With DFT-LDA, we obtain for CeCoGeH [P4/nmm, no. 129] a mean density of states in a window of roughly ±0.2 eV centred on E_F of 1.852 states/eV per atom.

With r2SCAN meta-GGA, we obtain for a F dopant on an O site in Ba2ScAsO6 [Fm-3m, no. 225] (1 in 24) a calculated largest gap near E_F of 1.234 eV and a calculated energy gap between occupied and unoccupied states of 0.023 eV.

With r2SCAN meta-GGA, we obtain for a Si dopant on a Sb site in In5NAs3Sb [R3m, no. 160] (1 in 4) (remark: doubtful) a mean density of states in a window of roughly ±0.4 eV centred on E_F of 0.127 states/eV per atom.

Calculations on a (010)-oriented VRuO3 surface [P-1, no. 2] (8.5 Å film) with r2SCAN meta-GGA (remark: doubtful) yield a surface energy of 1.65 J/m².

With HISS, we obtain for a (110)-oriented IrCoPtAl surface [P4mm, no. 99] (7.8 Å film) a mean density of states in a window of roughly ±0.2 eV centred on E_F of 0.304 states/eV per atom, a spin polarization P close to the Fermi level of -24.59 % and a maximum spin magnetic moment on a single atom of 2.461 Bohr magnetons.

With r2SCAN meta-GGA, we obtain for the (001) surface of InGaAl2O6 [C2/c] (5.2 Å film) an ionisation energy of 6.92 eV.

With N12-SX, we obtain for a sheet of BiSbS3 [C2/m, no. 12] (1 layer) a calculated E_gap of 2.14 eV.

With WC, we obtain for Mg2Au3Ag2Hg2 [Cm, no. 8] (remark: doubtful: it includes the strain energy of another functional's geometry) a formation enthalpy of -0.41 eV atom⁻¹.

With r2SCAN meta-GGA, we obtain for SrIr2In2 [P4/nmm, no. 129] an a of 4.565 Å, a cell parameter along the c axis of 10.83 Å, a volumetric mass density of 10.32 g/cc, an avg. NN distance r_NN of 2.805 Å and a shortest interatomic contact of 2.644 Å.

Calculations on a P dopant on a Te site (next to 6 Ca) in SrCa2Te3 [P-3m1, no. 164] (8.33% P) with r2SCAN meta-GGA yield a total magnetic moment per cell of 1 Bohr magnetons.

With PET-OMat-S (machine-learned potential), we obtain for MnNi2Ga3 [P4/mmm, no. 123] an elastic stiffness constant C44 of 82.47 GPa, a VRH Poisson's ratio of 0.339, a polycrystalline P-wave velocity of 4.938 km s⁻¹, a polycrystalline shear wave velocity of 2.435 km s⁻¹ and an elastic Debye temperature θ_D of 349.3 K.

With SevenNet-l3i5 (machine-learned potential), we obtain for RuPt5 [P4/mmm, no. 123] a lowest zone-center optical phonon frequency (negative if imaginary) of 40.95 cm⁻¹.

Calculations on a (100)-oriented MgCu5 surface [C2/m, no. 12] (3.9 Å film) with SG4 yield a mean density of states in a window of roughly ±0.2 eV centred on E_F of 0.328 states/eV per atom.

Calculations on a neutral Cd monovacancy in CdRhF6 [R-3, no. 148] (32-atom cell) with Hartree-Fock yield a total magnetic moment per cell of 6 Bohr magnetons and a maximum spin magnetic moment on a single atom of 1.906 Bohr magnetons.

With DFT-LDA, we obtain for a (11-20)-oriented Sc4Ir3Ag surface [R-3m, no. 166] (11.4 Å film) a mean density of states in a window of roughly ±0.2 eV centred on E_F of 0.560 states/eV per atom.

With HSE06 hybrid DFT, we obtain for the (010) surface of Cs4IrO4 [C2/m] (10.0 Å film) (remark: doubtful) a magnetization M of 0.11 μB/atom.

With DFT-LDA, we obtain for a (100)-oriented RuZn3 surface [I4/mmm, no. 139] (3.7 Å film) (remark: doubtful: it includes the strain energy of another functional's geometry) a surface energy of 2.23 J/m².

Calculations on Rb2CdNiF6 [Fm-3m] with MS-B86bl (remark: not the ground state) yield a calculated largest gap near E_F of 2.647 eV and a calculated energy gap between occupied and unoccupied states of 2.647 eV.

With r2SCAN meta-GGA, we obtain for ordered Sn0.5Ge0.5Se2 [P-42c, no. 112] a formation enthalpy of -0.34 eV atom⁻¹.

Calculations on the (10-10) surface of TiPdSi [P-62m] (3.7 Å film) with HSE06 hybrid DFT yield a mean density of states in a window of roughly ±0.2 eV centred on E_F of 0.396 states/eV per atom.

With r2SCAN meta-GGA, we obtain for a Gd dopant on an Ag site in chalcopyrite silver aluminum telluride (1 in 10) (remark: doubtful) a total magnetic moment per cell of 8.75 Bohr magnetons and a maximum spin magnetic moment on a single atom of 7.216 Bohr magnetons.

With HSE06 hybrid DFT, we obtain for a (101)-oriented Sn4SbAs2 surface [I-42m, no. 121] (15.7 Å film) a mean density of states in a window of roughly ±0.2 eV centred on E_F of 0.302 states/eV per atom.

With WC, we obtain for a (10-10)-oriented Al3As2Sb surface [P63mc, no. 186] (7.1 Å film) a conduction band minimum below the vacuum level of 3.89 eV.

Calculations on Mn substituting for Cu (site 3 of 6) in Pt2NiCu5 [P-4m2] (10% Mn) with HSE12s yield a mean density of states in a window of roughly ±0.4 eV centred on E_F of 0.222 states/eV per atom, a spin polarization P close to the Fermi level of -9.67 %, a total magnetic moment per cell of 6.899 Bohr magnetons and a maximum spin magnetic moment on a single atom of 4.518 Bohr magnetons.